Calculated properties

(101)-oriented Ce₅Tl₃ surface in I4/mcm, terminated by Ce over Tl by r²SCAN → local moment on the cerium atoms nearest the surface 1.32 μB